Computed values

We ran PBEsol on Pd6GeSi2 (P-6) and found that its DOS within ~0.2 eV of EF is 0.209 states/eV per atom, its Hill shear modulus is 57.78 GPa, its isotropic Young's modulus in the Voigt–Reuss–Hill (VRH) scheme is 157.4 GPa, its stiffness matrix element C11 is 261.8 GPa, its stiffness matrix element C12 is 163.7 GPa and its stiffness matrix element C13 is 168.3 GPa.
We ran HSE06+BSE on ferroelectric LiNbO3 (R3c) (+2% biaxial strain in the (0001) plane) and found that its binding energy of the lowest zero-momentum exciton is 0.718 eV, its spectral position of the lowest-energy bright exciton is 4.475 eV and its index of refraction at 589 nm (excitons included) is 2.360. In experiments on unstrained LiNbO3 (R3c), the refractive index is 2.29 (single crystal, at 633 nm, listed as n0).
We ran HSE06 on MgCd3O4 (P-43m) and found that its calculated min. direct gap is 1.846 eV.
We ran PBEsol on LuInSi2O7 (C2) and found that its harmonic average of the effective mass of holes over crystal directions is 2.727 m_0, its Hill shear modulus is 62.88 GPa, its isotropic Young's modulus in the Voigt–Reuss–Hill (VRH) scheme is 166.1 GPa, its frequency of the highest optical mode at Γ in the computed cell is 1092 cm⁻¹, its formation energy referenced to the C2/m phases of In₂Si₂O₇ and Lu₂Si₂O₇ is 5.441 meV atom⁻¹ and its Poisson's ratio (Voigt–Reuss–Hill average) is 0.321.
When cubic SrCaAuSb (F-43m, cubic) (uniaxial [100] strain of +0.75%) is calculated with r2SCAN+rVV10, the strain energy Es is 0.245 meV atom⁻¹ and the σ_uniaxial (tensile > 0) is 0.391 GPa.
When orthorhombic ordered Na₀.₅Li₀.₅CuS (Imm2, orthorhombic) is calculated with PET-OMat-S+D3(BJ) (machine-learned potential), the Hill shear modulus is 31.25 GPa, the isotropic Young's modulus in the Voigt–Reuss–Hill (VRH) scheme is 79.99 GPa, the frequency of the highest optical mode at Γ in the computed cell is 373.0 cm⁻¹, the formation energy referenced to the P63/mmc phases of NaCuS and LiCuS is 20.44 meV atom⁻¹, the Poisson's ratio (Voigt–Reuss–Hill average) is 0.280 and the polycrystalline P-wave velocity is 5.043 km s⁻¹.
When Pb2ScNbO6 (R-3) is calculated with vdW-DF3-opt2, the average volume per atom is 13.4 A^3/atom.
When monoclinic HgBiOSe (C2, monoclinic) (with the lattice vectors of HgBiOS) is calculated with PBEsol, the calculated min. direct gap is 1.516 eV.
We ran LDA on MgAlB4 (P6/mmm) (2 + 2 superlattice) and found that its DOS within ~0.4 eV of EF is 0.122 states/eV per atom.
We ran r2SCAN on rhombohedral Cu₃AsSe₃S (R3m, rhombohedral) (P = 1 GPa) (remark: without LO-TO splitting) and found that its ω_max(Γ) is 303 cm⁻¹.
When GaIn3As4 (P2/m) is calculated with r2SCAN, the lowest ω_opt(Γ) (< 0 if imaginary) is 34.89 cm⁻¹.
We ran sX-LDA on monoclinic ordered Cd₀.₂₅Zn₀.₅Hg₀.₂₅Se₀.₂₅Te₀.₇₅ (Cm, monoclinic) (ε_biax = +2% in the (001) plane) and found that its calculated energy gap is 0.92 eV.